DFT results

crystal; system; method; remark; result
Si-Ge bond oxidation in SiGe (modeled as a Si(OH)3-Ge(GeH3)3 cluster) by peracetic acid (PAA) in aqueous solution; explicit solvation by 3 extra waters, 1 molar etchant, oxidation in more than one elementary step; r2SCAN-D4/SMD//B3LYP-D4; "this method missed its lab check; ωB97M-V's barriers for Ge and SiGe are far above those from measured etch rates"; "activation free energy at 25 °C (largest rise from the reactants or any earlier minimum) 56.8 kJ mol⁻¹; log10 of the pseudo-first-order Eyring rate constant per bond in s⁻¹ at 25 °C and 1 mol/L etchant 2.8"
the aqueous cleavage of the Ge-H bond of GeH3-H by water (helped by H3PO4); 3 further explicit waters, etchant at 1 mol/L, direct path with no adduct; LC-ωPBE-D3(BJ)/SMD//B3LYP-D4; "this method missed its lab check; ωB97M-V's barriers for Ge and SiGe are far above those from measured etch rates"; "activation free energy at 25 °C (largest rise from the reactants or any earlier minimum) 162.8 kJ mol⁻¹; log10 of the pseudo-first-order Eyring rate constant per bond in s⁻¹ at 25 °C and 1 mol/L etchant -15.7"
neutral Ge–Si bond hydrolysis in GeH2(SiH3)–SiH3 (SiGe cluster model) in water; etchant at 1 mol/L, no additional explicit waters, direct adduct-free path; LC-ωPBE-D3(BJ)/SMD//B3LYP-D4; "this method missed its lab check; ωB97M-V's barriers for Ge and SiGe are far above those from measured etch rates"; "activation free energy at 25 °C (largest rise from the reactants or any earlier minimum) 232.1 kJ mol⁻¹; log10 of the reaction rate per bond in 1/s from the Eyring equation for pure water at 25 °C -27.9"
the aqueous cleavage of the Al-Sb bond of AlCl2(H2O)-SbH2 (a cluster model of AlSb) by OH⁻; 3 further explicit waters, etchant at 1 mol/L, hydrolysis; PBE0-D3(BJ)/SMD//B3LYP-D4; "this method missed its lab check; the metal has fewer neighbors than in many solids, so may react far more easily than its film; the metal may hold too few waters; ωB97M-V's barriers on metals are below measured ones"; "activation free energy at 25 °C (largest rise from the reactants or any earlier minimum) 28.1 kJ mol⁻¹; log10 of the pseudo-first-order Eyring rate constant per bond in s⁻¹ at 25 °C and 1 mol/L etchant 7.9"
aqueous acid hydrolysis (H3O⁺) of the Si-O bond joining Si(OH)3 and OSi(CH3)3 in a silylated-oxide or low-k-film cluster model; associative attack at 1 molar etchant, with 3 more water molecules included explicitly; ωB97M-V/C-PCM//B3LYP-D4; "this method missed its lab check; probably too high, as the hydronium must stay beside the bond"; "activation free energy at 25 °C (largest rise from the reactants or any earlier minimum) 89.6 kJ mol⁻¹; log10 of the pseudo-first-order Eyring rate constant per bond in s⁻¹ at 25 °C and 1 mol/L etchant -2.9"
cleavage of the Si–O bond in Si(OH)3-OSi(CH3)3 (a model cluster for a silylated oxide or low-k dielectric) by aqueous HF2⁻; associative attack at 1 molar etchant, with 3 more water molecules included explicitly; ωB97M-V/SMD//B3LYP-D4; this method missed its lab check; "activation free energy at 25 °C (largest rise from the reactants or any earlier minimum) 83.4 kJ mol⁻¹; log10 of the pseudo-first-order Eyring rate constant per bond in s⁻¹ at 25 °C and 1 mol/L etchant -1.8; log_10 of the per-bond second-order Eyring rate constant (M⁻¹ s⁻¹) at 25 °C in the dilute limit -1.8"
Zr-N scission by OH⁻ at an oxidized Zr nitride surface (aqueous, cluster model ZrF3-NHZr(OH)3); hydrolysis reaction, 3 additional explicit waters, etchant concentration 1 mol/L; PBE0-D3(BJ)/SMD//B3LYP-D4; "this method missed its lab check; the metal has fewer neighbors than in many solids, so may react far more easily than its film; the metal may hold too few waters; ωB97M-V's barriers on metals are below measured ones; forms with a further bridge, which can be much lower, were left out"; "activation free energy at 25 °C (largest rise from the reactants or any earlier minimum) 67.7 kJ mol⁻¹; log10 of the pseudo-first-order Eyring rate constant per bond in s⁻¹ at 25 °C and 1 mol/L etchant 0.9"
the aqueous cleavage of the Sc-O bond of Sc(OH)2(H2O)-OSi(OH)3 (a cluster model of a silicate of Sc) by HF with H3O⁺; 3 further explicit waters, etchant at 1 mol/L, its parts already together, a path on which the metal first binds the new group; LC-ωPBE-D3(BJ)/SMD//B3LYP-D4; "this method missed its lab check; the metal has fewer neighbors than in many solids, so may react far more easily than its film; the metal may hold too few waters; ωB97M-V's barriers on metals are below measured ones; forms with a further bridge, which can be much lower, were left out"; "activation free energy at 25 °C (largest rise from the reactants or any earlier minimum) 52.7 kJ mol⁻¹; per-bond log10 TST rate (rate in s⁻¹) for 1 M preassociated etchant at T = 25 °C 3.6"